C$_4$H$_{12}$F$_4$O$_2$Se$_2$Sn$_2$ (space group P$\bar{1}$) by rVV10 (remark: without LO-TO splitting) -> highest-frequency Γ mode without LO–TO splitting 3081 cm^-1
HfSiC2 (space group P3m1) by DFT (PBEsol) -> E$_f$ -0.07 eV per atom
B2 W1 (space group R$\bar{3}$m) by rMS-RPBEl -> E$_f$ -0.31 eV per atom
Cu1 O6 V2 (space group Amm2) by PBEsol+SOC -> magnetic moment 0.11 μB/atom
Au1 Mg1 Zr1 (space group P4/nmm) by DFT (PBEsol) -> E$_f$ -0.46 eV per atom
Cd5HgO6 (space group C2/m), -0.8% biaxial strain in the (001) plane by SevenNet-0 (machine-learned potential) -> strain energy per atom 1.002 meV per atom, mean in-plane stress σ$_∥$ (positive = tensile) -1.447 GPa
Pb1 Se1 (space group Pm$\bar{3}$m) by DFT (LDA) (remark: doubtful) -> DOS within ~0.2 eV of E$_F$ 0.509 states/eV per atom
Ge1 Ru8 (space group I4/mmm) by DFT (r2SCAN) -> average volume per atom 13.8 Å³ per atom
AlGeTaO6 (space group P42nm), +1% uniaxial strain along [001] by PET-OMat-S+D3(BJ) (machine-learned potential) -> strain energy per atom 1.224 meV per atom, uniaxial stress (+ tensile, − compressive) 3.811 GPa
zinc-blende CdTe (space group F-43m) by GW (G0W0 from PBE) -> computed E$_g$ 1.35 eV [expt.: band gap = 1.5 eV (zinc blende)]
Se4 Sn1 Zr1 (space group C2/m) by r2SCAN+rVV10 -> reflectance (589 nm) 30.72 %, real refractive index (589 nm) 2.988, imaginary part of the refractive index at 589 nm 1.162, real refractive index (193 nm) 1.777, imaginary part of the refractive index at 193 nm 2.480
Au1 In5 Ni3 Sn3 (space group Cm) by SevenNet-0 (machine-learned potential) (remark: without LO-TO splitting) -> highest-frequency Γ mode without LO–TO splitting 165 cm^-1
In1 N5 Sc2 Y2 (space group Immm) by DFT (r2SCAN) -> ρ$_{calc}$ 5.761 g/cm^3, average nearest-neighbor distance ⟨d$_{NN}$⟩ 2.310 angstrom
Co8 Ta1 W3 (space group P$\bar{4}$m2) by hybrid DFT (HSE06) -> magnetic moment 1.46 μB/atom
Ge3 Mo1 V4 (space group I4/mcm) by DFT (r2SCAN) -> bulk modulus B$_0$ 196 GPa
Hf2 Mo3 Nb1 (space group R$\bar{3}$m), +2% biaxial strain in the (0001) plane, other dimensions held by PET-MAD-S 1.6 (machine-learned potential) -> strain energy per atom 17.04 meV per atom, mean in-plane stress σ$_∥$ (positive = tensile) 6.544 GPa
La4 S1 Sb1 Se2 (space group Fmmm) by DFT (r2SCAN) -> DOS within ~0.4 eV of E$_F$ 0.536 states/eV per atom
Cd1 Pb1 Se2 (space group P6$_3$mc), -1.5% uniaxial strain along [11-20] by GLLB-SC -> directionally averaged hole effective mass (harmonic mean) 1.286 m0
Ni1 Pd2 Si8 Ti5 (space group Pm), +1% biaxial strain in the (001) plane by DFT (r2SCAN) -> lattice parameter a 6.408 angstrom, lattice parameter b 3.731 angstrom, unit-cell parameter c 9.733 angstrom, ρ$_{calc}$ 5.258 g/cm^3, average nearest-neighbor distance ⟨d$_{NN}$⟩ 2.458 angstrom, minimum distance from Ni to its nearest neighbors 2.416 angstrom
As1 W1 (space group I4$_1$md), on the lattice of WP by DFT (r2SCAN) -> average nearest-neighbor distance ⟨d$_{NN}$⟩ 2.457 angstrom, mean distance between the arsenic site and the 6 closest atoms 2.460 angstrom
Ca1 Pb1 Sn2 Te4 (space group Imma), Imma order with 62% unlike pairs by HSE03 (remark: doubtful: it includes the strain energy of another functional's geometry) -> ΔE relative to the P2/m configuration 1.996 meV per atom
Al3 Ru2 (space group I4/mmm), at 7.5 GPa by DFT (LDA) -> computed E$_g$ 0.00 eV
Ge1 Li1 Zn1 (space group P6$_3$/mmc) by DFT (r2SCAN) -> C$_{33}$ 75.18 GPa, C$_{44}$ 11.80 GPa, Poisson's ratio (Voigt–Reuss–Hill average) 0.277, longitudinal wave velocity of the polycrystalline aggregate 4.382 km/s, polycrystalline transverse sound velocity 2.435 km/s, Debye temperature (elastic) 320.1 K
Ga1 In7 Sb8 (space group P$\bar{4}$m2), -0.8% uniaxial strain along [110] by DFT (LDA) -> strain energy per atom 0.224 meV per atom, uniaxial stress (+ tensile, − compressive) -0.299 GPa
Ge4 Se1 Te3 (space group Pm), +1.6% uniaxial strain along [100], other dimensions held by DFT (r2SCAN) (remark: doubtful: the cells may differ in a second way, such as a distortion that only some of them made, so their differences needn't come from the stated change) -> CBM effective mass 0.16 m0
GeBiSbSe4 (space group Pm), Pm order with 67% unlike pairs by DFT (r2SCAN) (remark: doubtful: it includes the strain energy of another functional's geometry) -> E$_f$ -0.27 eV per atom
C2 Ge1 Mn4 Sc2 Si1 (space group Amm2) by PET-OMat-S (machine-learned potential) -> G$_{VRH}$ 60.70 GPa, Hill-averaged Young's modulus 159.6 GPa, Poisson's ratio (Voigt–Reuss–Hill average) 0.315, longitudinal wave velocity of the polycrystalline aggregate 6.360 km/s, polycrystalline transverse sound velocity 3.307 km/s, Debye temperature (elastic) 468.6 K
S6 W5 (space group P$\bar{3}$1c) by SevenNet-l3i5 (machine-learned potential) -> lowest zone-centre optic mode frequency (negative when imaginary) -83.23 cm^-1
C2 Ta4 Tl1 Zn1 (space group P$\bar{6}$m2) by vdW-DF -> DOS within ~0.2 eV of E$_F$ 0.379 states/eV per atom
C1 Nb3 Si1 (space group Cmcm) by MS1 -> DOS within ~0.2 eV of E$_F$ 0.450 states/eV per atom
As7 Lu2 Sb1 Sc6 (space group Imm2), +1% uniaxial strain along [010] by DFT (PBEsol) -> strain energy per atom 1.005 meV per atom, uniaxial stress (+ tensile, − compressive) 1.679 GPa
RaPb2P2 (space group P-3m1) by PET-MAD-S 1.6 (machine-learned potential) -> E$_f$ -0.33 eV per atom